Computed values

Compound	Space group	System	Theory	Remark	Result
O vacancy in an m-HfO₂(001) stack contacted on both sides by Ti₃AlC(001) electrodes	-	6.9 Å from the electrode's outer plane at interface 1, in the monoclinic HfO2, at a site bonded to 4 Hf, 7.5×10¹³ per cm²	LAK	one site in one model; not checked against measurements	defect formation energy at the electrode Fermi level, referenced to O₂ molecules 6.68 eV; ΔE_scav for O from this site to an interstitial position in the bulk-like part of the electrode (< 0 favourable) 2.84 eV; reaction energy for O scavenging from this site by an existing C vacancy in the electrode (negative = exothermic) 1.52 eV; energy cost of taking O from this site to the nearer interface (negative = energy gain) 1.13 eV
fifth transition state in the aqueous cleavage of the Si-Ge bond of SiF3-GeH3 (a cluster model of SiGe) by OH⁻	-	3 further explicit waters, etchant at 1 mol/L, associative path; at this point: H transfer	ωB97M-V/SMD//B3LYP-D4	-	IAO partial charge of the central Si 2.02 e; IAO charge on the leaving Ge -0.18 e
θ-Al₂O₃	-	Vac_Al center, charge +1, spin 1, on the Al site with 4 O at a mean 1.77 Å, about C1 symmetry, nucleus: O with 4 Al at 1.81 to 2.03 Å, 2.65 Å from the atom with the most spin	HSE06	the state is in doubt	principal component of A(¹⁷O) with the smallest absolute value -0.63 MHz; oxygen-17 hyperfine interaction tensor eigenvalue with the middle absolute value -0.65 MHz; largest-magnitude principal value of the ¹⁷O hyperfine tensor -8.36 MHz; core correction A1c to the ¹⁷O Fermi-contact hyperfine coupling 1.95 MHz
gas-phase dissociative ionization e⁻ + B(allyl)Cl2 → BCl2 + allyl⁺ + 2 e⁻	-	-	B2GP-PLYP-D3(BJ)//ωB97X-D3(BJ)	not checked against measurements	thermochemical onset at 0 K 11.74 eV
beryllium–palladium neutral-atom pair in isolation	-	lowest electronic state found, relative to the separate atoms	scalar-relativistic PBE0	not checked against measurements	interaction potential at an internuclear distance of 0.9 Å 48.73 eV; interaction potential at an internuclear distance of 1 Å 28.28 eV; interaction potential at an internuclear distance of 1.1 Å 16.08 eV; interaction potential at an internuclear distance of 1.2 Å 8.712 eV; interaction potential at an internuclear distance of 1.3 Å 4.196 eV; interaction potential at an internuclear distance of 1.4 Å 1.395 eV
initially bare Ru(0001), after adsorbing 15.9 O per nm²	-	removal of one surface atom as RuO4(g), 0.76 nm² cell	r²SCAN+rVV10	not checked against measurements; an upper bound	minimum removal energy over the sites sampled, any ligands coming from the surface 6.88 eV
rutile TiO2 with 1 Ge for Ti in 8 formula units	-	(101) film clamped to the lattice of IrO2, space group P-1	r²SCAN+rVV10	not checked against measurements	average Ti bond length 1.949 angstrom; minimum first-shell bond length R_min of Ti 1.888 angstrom; effective CN of Ti atoms 5.9; largest Ti displacement magnitude u_max from ideal positions 0.09 angstrom; average Ge bond length 1.902 angstrom; minimum first-shell bond length R_min of Ge 1.889 angstrom
TiAl₃	I4/mmm	Cᵢ center, under 1 bar each of CH4 and H2, if no compound forms	PBEsol on rescaled r²SCAN geometries	not checked against measurements	log₁₀ solubility of C (C/host atomic ratio) at 100 °C -13.0; log₁₀ solubility of C (C/host atomic ratio) at 400 °C -5.0
gas-phase oxidative addition of CH₄ to PtCl₂(CO)₂ to form PtH(CH₃)Cl₂(CO)₂	-	-	transition-state theory with Eckart tunneling on ωB97M-V//ωB97X-D3(BJ)	this method missed its lab check on rates; may be far slower at low pressure	common logarithm of the limiting high-pressure reaction probability per collision at 100 °C -33.2; common logarithm of the limiting high-pressure reaction probability per collision at 200 °C -26.9; common logarithm of the limiting high-pressure reaction probability per collision at 300 °C -22.8; common logarithm of the limiting high-pressure reaction probability per collision at 400 °C -19.8
gaseous Nb(NEt2)3	-	name: tris(diethylamido)niobium	B2GP-PLYP-D3(BJ)//ωB97X-D3(BJ)	the singlet is spin-contaminated, so the true gap may differ much	ΔE(triplet → singlet) excluding zero-point energy 0.24 eV
a-InGaZnO (In:Ga:Zn = 1:4:1)	-	O atom (bonded to 1 In and 3 Ga; to 1 In and 2 Ga without the defect; 3.33 Å from the defect) at an O vacancy holding one H (charge -1; as H on metal; the missing O was bonded to 1 In and 2 Ga; nearest metals Ga at 1.7 Å, In at 1.8 Å, Ga at 2.3 Å, Ga at 3.2 Å and Ga at 3.3 Å)	LAK on r²SCAN geometries	such values missed their lab check; a learned potential made the glass; metals trap two of the electrons, and in HSE06 such forms are almost never as stable as charge +1	electric quadrupole coupling constant C_Q of the O-17 nucleus 2.71 MHz
Ti segregated at the fcc Ir Σ5 (210)[001] symmetric tilt GB	-	substituting for Ir, 1.21 solute atoms per nm²	PBEsol with spin–orbit coupling + Landauer transport	the same calculation in r2SCAN missed its lab check on pure metals' clean boundaries; may not be converged	RA_doped − RA_clean 0.083 fΩ m²; area-normalized resistance 0.579 fΩ m²; mean electron reflectance 53.1 %; areal Landauer conductance 0.9170 ×10¹⁵ S/m²
N₂* on the Si-terminated hexagonal MoSi₂(101̄1) surface	-	-	optB88-vdW//rev-vdW-DF2	the same calculation in rev-vdW-DF2 missed its lab check; the surface itself rearranges	binding energy to the surface (negative if bound) -0.13 eV; E_form using NH₃ gas and H₂ gas as references 1.41 eV
isolated slab with 8 metal-atom layers built from bulk P42/nmc ZrO₂ in the (112) orientation	-	indexed on a 3.6 × 3.6 × 5.2 Å cell, with 4 H2O taken up on each face per 37 Å² cell	r²SCAN+rVV10	not checked against measurements; it may have no barrier to the lower form; only metastable	average bond length of 3-fold coordinated surface O 2.09 angstrom; ⟨q_Bader⟩ of surface O_3c -1.29 e; average M–OH bond length for surface OH coordinated to 1 cation 2.18 angstrom; mean net Bader charge of OH attached to 1 cation at the surface -0.69 e; average bond length d_avg between surface OH and its 3 coordinating cations 2.37 angstrom; avg. OH Bader charge (at the surface, bound to 3 cations) -0.71 e
SiO₂ film on the Si(001) substrate in model 4	-	O atom (bonded to 2 Si at 1.57 to 1.81 Å with an angle of 153°; 0.0 Å from the defect's centre; 3.1 Å into the amorphous SiO2 from the interface) at an O dangling bond (backed by one Si) (charge -1; 3.1 Å into the amorphous SiO2 from the interface) in a stack	PBEsol ΔSCF on HSE06 geometries	atoms' shifts narrowly missed their lab check; one small model of the interface	EB − ⟨EB⟩ for O 1s (average taken inside the amorphous SiO₂ without the defect) -2.38 eV; O 1s core-level shift in the initial-state approximation, relative to the average for atoms inside the amorphous SiO₂ in the absence of the defect -1.90 eV; core-hole screening part of the oxygen 1s XPS peak shift from the mean position inside the defect-free amorphous SiO₂ layer -0.48 eV
Si(110) with one H on every top Si atom after H→Cl exchange of 2.4 per nm²	-	removal of one surface atom as SiCl(g), 1.25 nm² cell	rev-vdW-DF2//r²SCAN+rVV10	not checked against measurements; an upper bound	minimum removal energy over the sites sampled, any ligands coming from the surface 5.22 eV
amorphous InGaZnO4	-	O atom (neighbours Ga at 1.84 Å (which has 4 O), Zn at 1.95 Å (4 O), In at 2.09 Å (5 O); 2.58 Å from the defect) at an O vacancy holding one H (charge +1; as H on metal; the missing O was bonded to 1 In, 1 Ga and 1 Zn; nearest metals Zn at 2.0 Å, Ga at 2.0 Å, In at 2.5 Å, Ga at 2.7 Å and Ga at 3.1 Å)	r²SCAN	not checked against measurements; a learned potential made the glass; without the cell's charged background, about 0.2 eV higher per unit of positive charge; with the core hole its sign may differ	initial-state O 1s core-level binding energy shift relative to the O average in the defect-free film 0.44 eV; initial-state ΔBE(O 1s) vs. the same atom without the defect -0.31 eV
the gas-phase reaction SnMe3(NEtMe) → SnHMe3 + MeN=CHMe	-	-	PBE0-D3(BJ)	not checked against measurements	reaction enthalpy change, ΔH_rxn (298 K) 76.2 kJ/mol; reaction entropy ΔSr (298 K, 1 bar) 166 J/(mol K)
rutile TiO2 with 1 Hf for Ti in 8 formula units	-	(110) film at 0% biaxial strain, space group C2/m, the ideal rutile cell's axes a ≤ b	PBEsol	the same calculation in PBEsol on the r2SCAN+rVV10 structure missed its lab check; for one orientation of the dopants	high-frequency dielectric constant along a 6.69; high-frequency relative permittivity ε∞ in the b direction 6.69; high-frequency dielectric constant along c 8.05
calcium- and tantalum-codoped wurtzite GaN, with 25% and 12.5% of cation sites occupied, respectively	-	stress-free, one quasi-random Ga30Ca12Ta6N48 cell, uniform polarization reversal through the layered hexagonal structure	r²SCAN+rVV10	-	average anion displacement relative to the cations 1.268 angstrom; path-averaged dynamical charge of the anion -3.04 e
MoO₃ on the (110) surface of molybdenum	-	-	optB88-vdW//rev-vdW-DF2	the same calculation in rev-vdW-DF2 missed its lab check on binding energies; some starts fell apart, so it may be short-lived	ΔG of adsorption at 200 °C and a pressure of 10 Pa, harmonic adsorbate model -4.80 eV; ΔG of adsorption at 300 °C and a pressure of 10 Pa, harmonic adsorbate model -4.52 eV; ΔG of adsorption at 400 °C and a pressure of 10 Pa, harmonic adsorbate model -4.24 eV
SiCl2 adsorbed on Si-terminated TaSi2(10-12)	-	-	detailed balance with unit sticking on RPBE//rev-vdW-DF2	the same calculation in rev-vdW-DF2 missed its lab check on binding energies	log10(kd/s⁻¹) for desorption at 200 °C 3.2; log10(kd/s⁻¹) for desorption at 300 °C 5.5; log10(kd/s⁻¹) for desorption at 400 °C 7.1
an O vacancy with added H near the interface of amorphous HfO2 on amorphous In2O3	-	1.0 Å into the amorphous HfO2 from interface 1	HSE06	one site in one model; a lower structure may be missing; the passivant doesn't stay bonded at the defect; a nearby site is lower; a lower state of another sort isn't counted; its depth differs with its charge; not checked against measurements	DFT reaction energy of passivation against H₂ molecules, EF at mid-gap in amorphous In₂O₃ (negative values exothermic) -2.07 eV
a-InGaZnO (In:Ga:Zn = 2:1:3) with one O atom replaced by F	-	at an O site originally bonded to In at 2.15 Å, In at 2.18 Å, In at 2.22 Å, In at 2.28 Å, Fermi level at the conduction band minimum, against ½F2 and ½O2	HISS	a learned potential made the glass; not checked against measurements; one site in one model; includes a lasting rearrangement of the glass	E_f (q = -1) 0.93 eV
slab model of the monoclinic HfO₂ (011) surface (P21/c, free-standing, 8 cation layers)	-	with 3 × (O replaced by NH) on each face per 37 Å² cell	r²SCAN+rVV10	the same calculation in HSE06 missed its lab check; sensitive to the arrangement of H; the k-mesh can miss a band edge	average bulk-referenced IP of the two surfaces 5.61 eV
near-interface oxygen vacancy in a-HfO₂/a-InGa₃Zn₂O₈	-	2.6 Å into the amorphous InGa3Zn2O8 from interface 2, total charge 0, reaction: the O vacancy + H2 → 2 H on its cations	r²SCAN+rVV10 + transition-state theory with a kT/h prefactor	one path at one site in one model; the H2 is bound to the site; not checked against measurements	base-10 logarithm of the zero-point-corrected forward rate in s⁻¹ at 125 °C 9.5; base-10 logarithm of the zero-point-corrected forward rate in s⁻¹ at 400 °C 11.1; log10 of the reverse-reaction rate per second with zero-point vibrational energy correction, 125 °C -1.1; log10 of the reverse-reaction rate per second with zero-point vibrational energy correction, 400 °C 4.9
H_i defect in amorphous In-Zn oxide, cation ratio In:Zn = 1:1	-	mean over samples	HSE06	a learned potential made the glass; not checked against measurements; the RPA puts such levels lower in energy; some of its traps are shallow in r2SCAN, and may ionise in a larger cell	defect level +1/-1 below EC (positive = below the CBM), with each charge state at its minimum-energy site -0.77 eV
intermediate in the aqueous oxidation of the Si-Si bond of Si(OH)2F-SiH3 (a cluster model of silicon) by H2O2	-	3 further explicit waters, etchant at 1 mol/L, multistep oxidation; at this point: adduct	B3LYP-D4/C-PCM	-	silicon–silicon separation along the bond to the leaving group 2.350 angstrom
aqueous cleavage of the Si-N bond of Si(NHSiH3)2(OH)-NHSiH3 (a cluster model of silicon nitride) by water (helped by NH4⁺)	-	3 further explicit waters, etchant at 1 mol/L, associative path	B3LYP-D4/C-PCM	this method missed its lab check; ωB97M-V's Si-N barriers are far below those from measured etch rates	free-energy increase ΔG at 25 °C between the two states identified by ωB97M-V as setting the barrier 94.7 kJ/mol
otherwise clean Ge(001)-2×1 with an in-plane strain of −1.5%	-	reaction SiH2* → SiH* + H* (decomposition of an adsorbed fragment; the group's H moves to a surface Ge atom that is two bonds from its site) bridging the two atoms of one dimer (Ge and Ge), 2.48 nm² cell	r²SCAN+rVV10	this method missed its lab check on barriers	reaction barrier 1.33 eV; ΔE‡_rev 1.01 eV
clean W(110)	-	reaction Ru(EtCp)2 → C14H17Ru* + H* (by C-H scission; Ru(EtCp)2 = bis(ethylcyclopentadienyl)ruthenium) at a full inhibitor layer of 3-hexyne (bound by hexyne → C6H9* + ½ H2; 3.4 per nm²), 1.48 nm² cell	rev-vdW-DF2//r²SCAN+rVV10	not checked against measurements; an unconfirmed saddle	transition-state level, with the zero of energy at the separated reactants 1.42 eV; activation energy from the adsorbed state 2.09 eV; inhibitor-induced shift in transition-state energy (inhibited minus uninhibited surface, each at its best site) 4.88 eV
cyclo-CH(SiH₃)CHCHCHCH adsorption structure on CoSi(100) with Co/Si surface termination	-	-	detailed balance with unit sticking on r²SCAN+rVV10//rev-vdW-DF2	the same calculation in rev-vdW-DF2 missed its lab check on binding energies; some starts fell apart, so it may be short-lived; the slab's lower magnetic state isn't used	log10(kd/s⁻¹) for desorption at 200 °C -6.9; log10(kd/s⁻¹) for desorption at 300 °C -2.5; log10(kd/s⁻¹) for desorption at 400 °C 0.6